| compound | symmetry | theory | L* | a* value | b* value | chroma (C*ab) |
|---|---|---|---|---|---|---|
| Nb2RhIr5 | Pbam, No. 55 | DFT-r2SCAN | 83 | 2 | -3 | 3 |
| Y3Au3Ga8 | C2/m, No. 12 | DFT-r2SCAN | 81 | -1 | 1 | 2 |